Computed values

compound	symmetry	case	theory	average nearest-neighbor distance [angstrom]	average distance from the Pd site to its 8 nearest neighbors [angstrom]
PdFe	Pm$\bar{3}$m, no. 221	in the CoFe lattice	PBEsol	2.424	2.424